Calculated properties

* solid Pd(C10H5F7NO)2 (C10H5F7NO has SMILES [O-]C(=Cc1ccccn1)C(F)(F)C(F)(F)C(F)(F)F), molecular solid, space group: P21/c, formula units per primitive cell: 2: rev-vdW-DF2 lowest optical phonon wavenumber at Γ 23 cm-1
* Cu2O (Pn-3m), interstitial Pt: DD-RSH-CAM (remark: this charge state isn't settled) distance from the Pt atom to its nearest neighbour, O (charge +2) 2.04 Å
* BAs (F-43m) with Si replacing 1.56% of the As atoms (5.7×10²⁰ cm⁻³), regularly spaced neutral dopants, constrained to the pristine r2SCAN cell, no SO coupling: TASK on r²SCAN geometries (remark: not checked against measurements) Fermi level below the valence band edge (undoped host with as many holes in jellium) 0.285 eV
* C interstitial near the interface of SiO₂ on the (0001) and (000-1) faces of 4H-SiC, model 3, SiO₂/4H-SiC(0001) Si-face interface 1, 4.8 Å into the amorphous SiO₂, neighbours 1 O, 1 Si at q = +2 and 1 O, 2 Si at q = -2: DFT-HSE06 (remark: one site in one model; one charge is only metastable; includes a wider rearrangement of the stack; the defect moves or rebonds away from this site; its depth differs with its charge; this method missed its lab check) transition level above valence band of 4H-SiC (+1/0) -0.09 eV, transition level below conduction band of 4H-SiC (+1/0) 3.22 eV, transition level above valence band of amorphous SiO2 (+1/0) 2.57 eV, transition level below conduction band of amorphous SiO2 (+1/0) 4.90 eV, transition level above valence band of 4H-SiC (0/-1) 3.41 eV, transition level below conduction band of 4H-SiC (0/-1) -0.27 eV
* a single Cu adatom on Au(111) under 1.5% of biaxial tension: r²SCAN+rVV10 energy change on exchange with a surface atom -0.201 eV
* gaseous AsO2H, name: hydridodioxoarsenic: G0W0@ωB97X-D3(BJ)//ωB97X-D3(BJ) (remark: not checked against measurements) binding energy of occupied level 5 (counted from the highest, with levels of like energy grouped) 20.2 eV, binding energy of occupied level 6 (counted from the highest, with levels of like energy grouped) 29.9 eV, binding energy of occupied level 7 (counted from the highest, with levels of like energy grouped) 31.1 eV
* B-Nb₂O₅, C replacing O, 8f Wyckoff site, 2 Nb neighbours, mean distance 1.94 Å: DD-RSH-CAM transition level below conduction band (+1/-2) 0.91 eV
* reaction Rh(C2H4)2(Cp)* → Rh(C2H4)2* + (Cp)* on Rh(211) precovered with 11.2 H per nm², 1.78 nm² surface supercell: rev-vdW-DF2 (remark: this method missed its lab check on clean surfaces' barriers; no saddle, as the path falls straight to the products) energy of the proposed path's top relative to the gas-phase reactant -2.06 eV
* Ti(NMe2)4 adsorbed on bare β-Si3N4(0001), coverage 0.67 per nm², intact: ωB97M-V//r²SCAN+rVV10 (remark: not checked against measurements; the surface is metastable, as it has a lower form; at best metastable, as a reacted form is lower in r2SCAN+rVV10) adsorption energy (negative if bound) -5.90 eV
* amorphous In-Ga oxide (In:Ga = 1:1), O atom (neighbours Ga at 1.90 Å (which has 4 O), Ga at 1.93 Å (4 O), Ga at 1.98 Å (5 O); 2.38 Å from the defect) at an O vacancy (charge 0; the missing O was bonded to 3 Ga; nearest metals Ga at 1.5 Å, Ga at 1.6 Å, Ga at 2.4 Å, In at 3.4 Å and Ga at 3.4 Å): LAK on r²SCAN geometries (remark: such values missed their lab check; a learned potential made the glass) quadrupole coupling C_Q of ¹⁷O 4.66 MHz, field-gradient asymmetry η 0.47
* MoHCp(CO)3 adsorbed on Mo(110) precovered with 9.1 CO per nm², 1.75 nm² surface supercell: optB88-vdW//rev-vdW-DF2 (remark: the same calculation in rev-vdW-DF2 missed its lab check on clean surfaces) adsorption energy (negative if bound) -3.98 eV
* monoclinic ZrO₂(1̄11) hydroxylated to 4.5 bridging OH/nm², reaction O-H* + Zr(NEt2)4 → O-Zr(NEt2)3* + HNEt2 (first ligand exchange), 1.33 nm² surface cell: RPBE//r²SCAN+rVV10 (remark: not checked against measurements) reaction energy (from the separated reactants to the separated products) -0.23 eV, reaction energy (from the separated reactants to the separated products, at the best site found) -0.21 eV, reaction energy (from the separated reactants to the adsorbed products, before desorption) 1.18 eV